DFT results

compound & method & calculated smallest direct gap [eV] \\
\hline
scheelite hafnium germanate & HSE06 & 6.335 \\